First-principles data

Compound	Symmetry	Theory	Total magnetic moment per atom [μB per atom]
Cl5 Pu1 Rb1	#15	r2SCAN+rVV10	0.57
TiTa2Se2S4	P3m1	r2SCAN+rVV10	0.16
Rb2CoMnSe4	Fddd	r2SCAN+rVV10	0.00
Cr1 Pd9 Zr2	#123	r2SCAN	0.00
Hf1 Sc2 Zr1	#160	r2SCAN	0.17
Cu1 F12 Hg3 Rb4	#139	r2SCAN	0.00
Cl6 Cu1 Pb2	#14	r2SCAN+U+rVV10	0.11
S4 Tl4 U1	#12	r2SCAN+rVV10	0.22
NiAu2ScO6	C2/c	r2SCAN+U	0.10
Bi1 Cu2 O3	#14	r2SCAN	0.17
Fe1 Nb1 Pt4	#12	r2SCAN	0.54
Cu1 O9 P3	#19	r2SCAN	0.15